Simulation summary

| Compound | Case | Theory | Remark | Result |
|---|---|---|---|---|
| octafluorocyclobutane adsorbed on 4H-SiC(0001), with one OH on each top Si atom | undissociated, 1.02 molecules/nm² | ωB97M-V//r²SCAN+rVV10 | not checked against measurements; an idealized termination | adsorption energy (negative if bound) -0.38 eV |
| amorphous indium gallium zinc oxide with an atomic ratio of In:Ga:Zn = 3:1:2 | O atom (bonded to 2 In and 1 Zn at 1.95 to 2.06 Å), quenched structure 7, no defects | r²SCAN with semicore states | such values missed their lab check; a learned potential made the glass | quadrupole coupling C_Q of ¹⁷O 4.92 MHz |